DFT results

## Na2PbSnCl6 (space group R3)
DFT-PBEsol results
computed smallest direct gap: 3.107 eV

## ordered AgGaSe0.5Te1.5 (space group C2, monoclinic)
DFT (r2SCAN) results
volume: 29 Å³/atom

## Ba2In (space group I4/mcm)
DFT (LDA) results
volume: 44 Å³/atom

## NScTi (space group P-6m2, hexagonal), lattice fixed to that of ScZrN
hybrid DFT (HSE06) results
density of states within about 0.2 eV of the Fermi level: 0.260 states/eV per atom